r2SCAN on HSE06 geometries predicts that interstitial Tc in elemental silicon-I (charge -1, spin 1, about Td symmetry, nucleus: Si with 4 Si at 2.35 to 2.36 Å, 4.49 Å from the atom with the most spin, mean of 12 alike) (remark: sensitive to the k-mesh) has a spin density integrated over the atom's Voronoi cell of 0.011 electrons.
PBEsol on HSE06 geometries gives Fe substituting for Si in alpha-quartz silicon dioxide [P3221, #154] (charge -2, spin 2, about C2 symmetry, nucleus: Si with 4 O at 1.56 to 1.65 Å, 3.11 Å from the atom with the most spin, mean of 2 alike) a spin density integrated over the atom's Voronoi cell of 0.011 electrons.
DD-PBE0 on HSE06 geometries gives Mn on Si's site in 4H-SiC [P63mc] (4H polytype, charge -1, spin 2, on the quasi-cubic site of Si, about Cs symmetry, nucleus: Si with 4 C at 1.87 to 1.91 Å, 3.1 Å from the atom with the most spin, mean of 3 alike) a spin density integrated over the atom's Voronoi cell of 0.019 electrons.
r2SCAN on HSE06 geometries gives a pair made of an O vacancy and F substituting for O in monoclinic hafnium dioxide [P21/c, #14] (charge -2, spin 1/2, on the O site with 4 Hf at a mean 2.20 Å and the O site with 3 Hf at a mean 2.08 Å, about C1 symmetry, nucleus: Hf with 7 O at 2.06 to 2.23 Å, 3.95 Å from the atom with the most spin) a spin density integrated over the atom's Voronoi cell of 0.025 electrons.